Computed values

iron monoaluminide (FeAl) [Pm-3m] by rSCAN => magnetization M 0.40 μB per atom
Nb2Mo4RhPt [Pmmm] by rMS-RPBEl => density of states within about 0.2 eV of the Fermi energy 1.273 states/eV per atom
MgZn3TeS2Se [Amm2] by DFT (PBEsol) => conduction-band effective mass 0.13 m₀
ScIn2AlN4 [Pmm2] by MS-PBEl => mean atomic volume 11.5 Å^3/atom
CrV2ScN [P4/mmm] by DFT (PBEsol) => crystallographic density Dx 5.715 g/cm^3, mean nearest-neighbour (NN) spacing 2.129 Å, unit-cell parameter a 4.002 Å, unit-cell parameter c 3.862 Å, mean bond length between the V site and its 2 nearest neighbours 2.001 Å
LuScB2O6 [R-3] by mTASK => calculated VBM–CBM gap 6.16 eV
HgGeF6 [R-3] by DFT-LDA => calculated VBM–CBM gap 2.56 eV
AgCo2BO4 [I-42m] by HSE06 hybrid DFT (remark: not the ground state) => conduction-band effective mass 0.36 m₀
Mg5PdAl [P4/mmm] by rev-vdW-DF2 => mean atomic volume 21.0 Å^3/atom
CsAuH2 [R-3m] by PET-MAD-S 1.6 (machine-learned potential) (remark: doubtful: it relaxed to a cell whose proportions differ from the given one's by over 8%; without LO-TO splitting) => highest Γ-point phonon frequency 1998 cm^-1
NaLiAu2Pb2Te4 [P2], [100] axis strained uniaxially by -1% by HSE06 hybrid DFT => calculated VBM–CBM gap 1.34 eV
Nb4AuZnC2 [P-6m2] by DFT (PBEsol) => compression modulus 191 GPa